Within r²SCAN+rVV10, KInTe₂ (No. 140) (spin-restricted) is found to have a shear modulus of 14 GPa and a Young's modulus of 34.5 GPa.
Within DFT-r2SCAN, Gd2Co7-type Th₂Fe₇ is found to have a shear modulus of 52 GPa and a Young's modulus of 136 GPa.